| Formula | Case | Theory | Remark | Result |
|---|---|---|---|---|
| amorphous-phase InGaZnO<sub>4</sub> | O atom (neighbours Ga at 1.86 Å (which has 4 O), Zn at 1.97 Å (3 O), In at 2.06 Å (5 O); 2.23 Å from the defect) at an O vacancy (charge 0; the missing O was bonded to 2 Ga and 1 Zn; nearest metals In at 2.1 Å, Zn at 2.1 Å, Ga at 2.2 Å, Ga at 2.9 Å and In at 3.2 Å), convolved with a 1 eV broadening function, energies calibrated on the observed peak of ZnO | LAK with a full core hole on r2SCAN geometries | such values missed their lab check; a learned potential made the glass | E<sub>onset</sub> (O K-edge, σ = 0.25 Mb) 531.29 eV; intensity-weighted mean energy of the O K-edge absorption (528–548 eV) 538.07 eV; photon energy of the 1st of 3 absorption maxima at the oxygen K edge 533.5 eV; energy position of oxygen K-edge XANES peak 2 of 3 536.7 eV; E<sub>peak</sub> (O K-edge absorption, peak 3 of 3) 546.3 eV |
| amorphous InGaZnO_x (In/Ga/Zn molar ratio 1/3/6) | In atom (neighbours O at 2.09, 2.11, 2.13, 2.16 and 2.27 Å; nearest metal Ga at 2.94 Å; 3.9 Å from the defect) at an O vacancy (charge +1; the missing O was bonded to 2 Ga and 1 Zn; nearest metals Ga at 1.5 Å, Ga at 1.6 Å, Zn at 3.0 Å, Zn at 3.1 Å and Zn at 3.5 Å) | r²SCAN | not checked against measurements; a learned potential made the glass; this method's Ga and In couplings were 30 to 70% too small in two measured radicals; the isotropic part lacks core polarization; this form is never the stable one in HSE06 | isotropic hyperfine parameter a for In-115 147 MHz; principal hyperfine parameter A<sub>ii</sub> of ¹¹⁵In (smallest in magnitude) 144 MHz; ¹¹⁵In hyperfine coupling tensor principal component (intermediate in magnitude) 144 MHz; strongest principal hyperfine coupling to the indium-115 nucleus 152 MHz |